r2SCAN+rVV10 run on Pb7Br2Cl12 [P-6] finished: magnetic moment = 0.00 μB/atom
r2SCANh run on Nb2KRbO6 [R3m] finished: magnetic moment = 0.00 μB/atom
r2SCAN run on CoTaC [Pnma] finished: magnetic moment = 0.00 μB/atom
r2SCAN run on PdTlLiF6 [P-31c] finished: magnetic moment = 0.00 μB/atom
PBE run on ZnSr2F6 [I4/mmm] finished: magnetic moment = 0.00 μB/atom
r2SCAN run on KTiS2 [R-3m] finished: magnetic moment = 0.00 μB/atom
r2SCAN run on CdNaAs [P4/nmm] finished: magnetic moment = 0.00 μB/atom
PBE run on ReOsB6 [Imm2] finished: magnetic moment = 0.00 μB/atom
r2SCAN run on CeLi2P2 [P-3m1] finished: magnetic moment = 0.00 μB/atom
r2SCAN run on Cr2CeB6 [Immm] finished: magnetic moment = 0.00 μB/atom
r2SCAN run on MnFeCo2 [P4/mmm] finished: magnetic moment = 2.27 μB/atom
r2SCAN run on In2BaPo4 [I422] finished: magnetic moment = 0.00 μB/atom
r2SCAN run on FeNiSe2 [P4/nmm] finished: magnetic moment = 0.00 μB/atom
r2SCAN run on Ru3LuGe2 [P6/mmm] finished: magnetic moment = 0.17 μB/atom
PBE run on TaNbB4 [P6/mmm] finished: magnetic moment = 0.00 μB/atom
r2SCAN+rVV10 run on Cr2Fe2Ag4O11 [P321] finished: magnetic moment = 0.00 μB/atom
r2SCAN+rVV10 run on Tl3SrInTe3 [Fmm2] finished: magnetic moment = 0.00 μB/atom
PBE run on Ir2MgLi3Sb2 [I-42d] finished: magnetic moment = 0.00 μB/atom
r2SCAN run on CaLu2ZrN4 [Fmm2] finished: magnetic moment = 0.00 μB/atom
PBE run on MoTiN2 [R-3m] finished: magnetic moment = 0.00 μB/atom
r2SCAN run on Au4Pt18Sr3 [R-3m] finished: magnetic moment = 0.00 μB/atom
r2SCAN+U+rVV10 run on Ti2SeBr4 [C2/m] finished: magnetic moment = 0.00 μB/atom
PBE run on Bi2Ag3Rb2Cs [R-3m] finished: magnetic moment = 0.00 μB/atom
PBE run on Cs4RbPtAu3 [P63/mmc] finished: magnetic moment = 0.00 μB/atom
r2SCAN run on BeCdS2 [F-43m] finished: magnetic moment = 0.00 μB/atom
r2SCAN+rVV10 run on Sr2Zn2O(BO3)2 [P312] finished: magnetic moment = 0.00 μB/atom
HSEsol run on SnCs2I2Cl2 [Pbam] finished: magnetic moment = 0.00 μB/atom
r2SCAN+U+rVV10 run on NiCoO4H2 [P1] finished: magnetic moment = 0.12 μB/atom
r2SCAN+U run on VLiSiO4 [Cmcm] finished: magnetic moment = 0.00 μB/atom
r2SCAN run on W2NbO3 [P4/mmm] finished: magnetic moment = 0.15 μB/atom
r2SCAN run on Na2AgI4 [P63/mmc] (remark: the magnetic order is undecided) finished: magnetic moment = 0.00 μB/atom
r2SCAN run on ZnCd3Pt [Cmme] finished: magnetic moment = 0.00 μB/atom